Computed values

Within r2SCAN, Tm6Ni13Zn3 in R-3m is found to have a formation energy of -0.3 eV/atom.

SnSbTeSI in R-3m was studied in r2SCAN+rVV10, where its formation energy equals -0.3 eV/atom.

Zr₈PdP₄Se₈ in #160 was studied in r2SCAN, where its formation energy equals -1.5 eV/atom.

Within r2SCAN, Ta₉C₂N₇ in #166 is found to have a formation energy of -1.2 eV/atom.

Re₂BC in #164 was studied in r2SCAN, where its formation energy equals -0.2 eV/atom.

CeSi in Pnma was studied in r2SCAN, where its formation energy equals -0.7 eV/atom.

Y₇LiGeSi₇ in #59 (without spin polarization) was studied in r2SCAN, where its formation energy equals -0.8 eV/atom.

lithium thioantimonate in #31 was studied in r2SCAN+rVV10, where its formation energy equals -1.0 eV/atom.

Within r2SCAN, VIrSi in F-43m is found to have a formation energy of -0.7 eV/atom.

Within r2SCAN, NdMo6Sb2Te6 in R-3 is found to have a formation energy of -0.4 eV/atom.

Within r2SCAN, Mn₂Cu₃Sr₃O₄S₃ in #25 is found to have a formation energy of -1.8 eV/atom.

BeOsSi in #40 was studied in r2SCAN, where its formation energy equals -0.5 eV/atom.

Within r2SCAN, Tl3Y3WO12 in R3 is found to have a formation energy of -2.4 eV/atom.

cadmium fluorosulfate in #147 was studied in r2SCAN+D4, where its formation energy equals -1.7 eV/atom.

NiZrSi in #62 was studied in r2SCAN, where its formation energy equals -0.9 eV/atom.

Within r2SCAN, SnGe3O8 in Cmmm is found to have a formation energy of -1.8 eV/atom.

Within r2SCAN+rVV10, Sn₄Sc₄Ba₅NaK in #107 is found to have a formation energy of -0.6 eV/atom.

Within r2SCAN+D4, RhLiP₂O₇ in #4 is found to have a formation energy of -2.1 eV/atom.

Within r2SCAN+rVV10, Re₃Mo₃TlTe₆Se₂ in #146 is found to have a formation energy of -0.3 eV/atom.

Within r2SCAN+rVV10, Mo₄HgCaSr₂O₁₆ in #81 is found to have a formation energy of -2.5 eV/atom.

Within r2SCAN, AgGaO2 in Pna21 is found to have a formation energy of -1.3 eV/atom.

Cu₃SrO₄ in #65 was studied in r2SCAN+U, where its formation energy equals -1.4 eV/atom.

Within LDA, molybdenum iron boride in #127 is found to have a formation energy of -0.5 eV/atom.

Within r2SCAN, Au₉MgRb₂ in #25 is found to have a formation energy of -0.3 eV/atom.